DFT results

Al4Sb2Te3 (space group Imm2) | hybrid DFT (HSE06) | calculated minimum vertical gap between the valence and conduction bands 1.62 eV | calculated SOC-corrected band gap 1.49 eV
CdSiN2 (space group Pna2_1) | hybrid DFT (HSE06) | calculated minimum vertical gap between the valence and conduction bands 3.35 eV | calculated SOC-corrected band gap 2.80 eV
CaSb2O4 (space group C2/m) | hybrid DFT (HSE06) | calculated minimum vertical gap between the valence and conduction bands 4.11 eV | calculated SOC-corrected band gap 3.72 eV
ordered AlSb0.5As0.5 (space group I-42d) | r2SCAN+rVV10 | calculated minimum vertical gap between the valence and conduction bands 1.51 eV
RbNbO3 (space group R3m) | DFT (PBEsol) | calculated minimum vertical gap between the valence and conduction bands 3.23 eV
Li3SbO6H6Cl2 (space group R-3m) | DFT (r2SCAN) | calculated minimum vertical gap between the valence and conduction bands 4.07 eV
CaV3O7 (space group Pnma) | r2SCAN+U | calculated minimum vertical gap between the valence and conduction bands 2.34 eV
GdScAl2O6 (space group Pmc21) | hybrid DFT (HSE06) | calculated minimum vertical gap between the valence and conduction bands 6.38 eV
As2O5 (space group Pnma) | hybrid DFT (HSE06) | calculated minimum vertical gap between the valence and conduction bands 2.95 eV | calculated SOC-corrected band gap 2.95 eV | ρ 4.74 g/cm³ | signed distance to the hull of all other phases (positive above) 66 meV/atom; vs observed: As2O5 (phase not stated): density 4.32 g/cm³ (amorphous powder)
Mg6GeO8 (space group Fm-3m) | hybrid DFT (HSE06) | calculated minimum vertical gap between the valence and conduction bands 6.23 eV | ρ 3.91 g/cm³ | signed distance to the hull of all other phases (positive above) 10 meV/atom
Cs10Mg7Zn3As10 (space group C222) | hybrid DFT (HSE06) | calculated minimum vertical gap between the valence and conduction bands 1.57 eV | calculated SOC-corrected band gap 1.41 eV
Al4GeC4 (space group Pnnm) | hybrid DFT (HSE06) | calculated minimum vertical gap between the valence and conduction bands 1.74 eV | calculated SOC-corrected band gap 1.73 eV